r²SCAN run on orthorhombic In1 Se1 (space group #62) finished: clamped-ion permittivity ε_∞ computed with the r2SCAN functional = 7.91 [experiment: In1 Se1 (phase not stated): electronic permittivity = 4.9 (along c)]
r²SCAN run on trigonal Al2 C1 Ga1 (space group #156) finished: cell volume per atom = 14 Å3/atom
derived from displacements and Berry phases for the dielectric response (r2SCAN+U) run on CrNbO4 (space group C2/m) finished: wavenumber of the lowest infrared-active vibration = 177 1/cm
PBEsol run on triclinic As2 Au1 Pt9 Se6 (space group #1) finished: K_0 = 152 GPa